DFT results

When Sb substituting for Te (next to 3 Au and 1 In) in AuInTe2 in R3m (1 in 14) is calculated with LDA (remark: doubtful: it includes the strain energy of another functional's geometry), the substitution energy is 0.28 eV.
We ran GGA-PBEsol on vanadium substituting for Ti in ordered Hf₀.₂₅Zr₀.₂₅Ti₀.₅Si₂ in Cm (substitution level 1/4) and found that its substitution energy is 1.05 eV.
We ran r²SCAN on Bi substituting for Pb in rock-salt PbSe in Fm-3m (1 in 16) (remark: doubtful) and found that its substitution energy is 1.24 eV.
We ran GGA-PBEsol on the Si_Ga defect (site 1 of 2) in AlGa₂P₃ in P3m1 (substitution level 1/8) and found that its substitution energy is 1.21 eV.